First-principles data

crystal; space group; system; method; result
Heusler ScCu2In; Fm-3m; (110) surface, 4.5 Å film; WC; D(E) averaged from about 0.2 eV below to about 0.2 eV above EF 0.732 states/eV per atom
LiRh2As; Fm-3m; (110) surface, 8.3 Å film; DFT (LDA); D(E) averaged from about 0.2 eV below to about 0.2 eV above EF 0.541 states/eV per atom
B₂CoV; I4̄m2, no. 119; (100)-oriented surface, 4.4 Å thick film; DFT-r2SCAN; D(E) averaged from about 0.2 eV below to about 0.2 eV above EF 0.779 states/eV per atom
HfSn₂; -; thin (0001)-oriented layer, t ≈ 13 Å, outermost Sn atoms replaced with Sb; DFT-r2SCAN; D(E) averaged from about 0.2 eV below to about 0.2 eV above EF 0.633 states/eV per atom
MnP-type NiSi; Pnma; -; DFT (LDA); D(E) averaged from about 0.2 eV below to about 0.2 eV above EF 0.257 states/eV per atom
AgCoGaO₃; Pmn2₁, no. 31; (100)-oriented surface, 6.0 Å thick film; r2SCAN+rVV10; "D(E) averaged from about 0.2 eV below to about 0.2 eV above EF 0.140 states/eV per atom; spin polarization around the Fermi energy -69.16 %; maximum atom-resolved spin moment 2.431 μB"
AlSb; -; (110) film, about 8 Å thick; DFT-PBEsol; D(E) averaged from about 0.2 eV below to about 0.2 eV above EF 0.404 states/eV per atom
L12 Ni₃Pd; Pm3̄m, no. 221; (111)-oriented surface, 4.2 Å thick film; WC; "D(E) averaged from about 0.2 eV below to about 0.2 eV above EF 1.927 states/eV per atom; spin polarization around the Fermi energy -80.59 %; maximum atom-resolved spin moment 0.761 μB"
beta-AlPt; -; (110)-oriented surface, 4.3 Å thick film; DFT-PBE; D(E) averaged from about 0.2 eV below to about 0.2 eV above EF 0.539 states/eV per atom
D0a Ni₃Ta; -; (100)-oriented surface, 10.6 Å thick film; DFT-PBEsol; D(E) averaged from about 0.2 eV below to about 0.2 eV above EF 0.600 states/eV per atom
Al₃NiPtTi; Amm2, no. 38; (010)-oriented surface, 3.9 Å thick film; DFT-PBEsol; D(E) averaged from about 0.2 eV below to about 0.2 eV above EF 0.768 states/eV per atom
Hf4N3; R3m; (11-20) surface, 8.0 Å film; DFT-PBE; D(E) averaged from about 0.2 eV below to about 0.2 eV above EF 0.511 states/eV per atom